Simulation summary

With r2SCAN, we obtain for LaY2Ag3F12 in P-6, #174 a volumetric mass density of 5.95 g/cm^3, a formation energy with respect to competing phases of 12 meV atom⁻¹ and an E_coh per atom of 5.10 eV atom⁻¹.
With r2SCAN, we obtain for BaTi8Sn7O24 in R3 a volumetric mass density of 4.53 g/cm^3, a formation energy with respect to competing phases of 32 meV atom⁻¹ and an E_coh per atom of 5.90 eV atom⁻¹.
Calculations on Sr5LaV2O7N3 in P21, #4 with r2SCAN yield a volumetric mass density of 4.83 g/cm^3, a formation energy with respect to competing phases of 105 meV atom⁻¹ and an E_coh per atom of 5.65 eV atom⁻¹.
With r2SCAN, we obtain for ScMg17Ge9 in I-4m2 a volumetric mass density of 3.17 g/cm^3, a formation energy with respect to competing phases of 23 meV atom⁻¹, an E_coh per atom of 2.88 eV atom⁻¹ and a density of states at the Fermi energy of 0.19 per eV per atom.
Calculations on Y3SnN in P63/mmc, #194 with r2SCAN yield a volumetric mass density of 5.86 g/cm^3, a formation energy with respect to competing phases of 72 meV atom⁻¹, an E_coh per atom of 5.26 eV atom⁻¹ and a density of states at the Fermi energy of 0.50 per eV per atom.
Calculations on KCu2Si2 in I4/mmm with r2SCAN yield a volumetric mass density of 4.23 g/cm^3, a formation energy with respect to competing phases of 183 meV atom⁻¹, an E_coh per atom of 3.52 eV atom⁻¹ and a density of states at the Fermi energy of 0.43 per eV per atom.
Calculations on Ta2Sb3S4 in P-1, #2 with r²SCAN+D4 yield a volumetric mass density of 6.61 g/cm^3, a formation energy with respect to competing phases of 32 meV atom⁻¹ and a density of states at the Fermi energy of 0.27 per eV per atom.
Calculations on kappa-Al2O3 with r2SCAN yield a volumetric mass density of 3.77 g/cm^3 and an E_coh per atom of 6.42 eV atom⁻¹. Experimentally, it has a density of 3.72 g/cm³ (κ). Experimentally, Al2O3 (phase not stated) has a cohesive energy of 3076 kJ/mol (298 K, standard enthalpy of atomisation).